Computed values

With DFT (PBEsol), we obtain for the band of the Si-H stretch of SiH bonded to Ge and two Si (one mode per cell) at the reacting site after the step SiH2Cl2(g) → SiH2Cl* + Cl* (at two bonded surface atoms (bare Si and bare Ge)) on Si(110) surface with all other sites capped by H (1.3 nm² cell) (remark: not checked against measurements; the product may have lower forms; rough, from few k-points) an integrated IR absorption intensity per cell, summed over both in-plane polarisations of 58 km/mol.
With DFT (PBEsol), we obtain for the band of the bend of OH bonded to Si (mixed with the Si-O stretch of OH bonded to Si; 2 modes per cell) at the reacting site before the step O-SiMe3* + GaMe3 → O-GaMe2* + SiMe4 (earlier: SiMe3(NMe2) binds at O-H and loses NMe2 as HNMe2) on α-cristobalite SiO2(101) with 4.9 single silanols per nm² (1.6 nm² cell) (remark: not checked against measurements; rough, from few k-points) an integrated IR absorption intensity per cell, summed over both in-plane polarisations of 160 km/mol.
Calculations on the band of the wag of CH2 bonded to C and Ru (the higher in wavenumber of 2 such; one mode per cell) at the reacting site after the step Ru(dmbd)(CO)3 → Ru(dmbd)(CO)2* + CO (dmbd = 2,3-dimethylbutadiene) on (0001) face of beta-Si3N4 carrying 6.0 NH2 sites and 6.0 NH sites per nm² (1.5 nm² cell) with r2SCAN+rVV10 (remark: not checked against measurements; the product may have lower forms) yield an IIR per cell (E ⊥ surface) of 0.0 km/mol.
With r2SCAN+rVV10, we obtain for the band of the O-C stretch of CH3 bonded to O (one mode per cell) at the reacting site before the step OMe* → O* + CH3* (earlier: OMe is adsorbed alone) on clean Ru(0001) surface (1.0 nm² cell) (remark: not checked against measurements) an IIR per cell (E ⊥ surface) of 56 km/mol.
With rev-vdW-DF2, we obtain for the band of the O-H stretch of hydrogen-bonded OH bonded to two Al (the lower in wavenumber of 2 such; one mode per cell) at the reacting site after the step O-SiMe3* + ZnEt2 → O-ZnEt* + SiMe3Et (earlier: SiMe3(NMe2) binds at O-H and loses NMe2 as HNMe2) on surface-hydroxylated α-Al2O3(0001) with bridge-bonded OH at an areal density of 15.3 nm⁻² (1.4 nm² cell) (remark: not checked against measurements; the product may have lower forms) an IIR per cell (E ⊥ surface) of 2.2 km/mol.
Calculations on the band of the bend of IrH bonded to 9 Ir (mixed with the skeletal bend at CH bonded to two C and Ir; the lower in wavenumber of 2 such; one mode per cell) at the reacting site before the step C5H5* + H* → CpH (earlier: CpH dissociates at a bond to H) on clean Ir(111) surface (1.0 nm² cell) with r2SCAN+rVV10 (remark: not checked against measurements) yield an IIR per cell (E ⊥ surface) of 0.0 km/mol.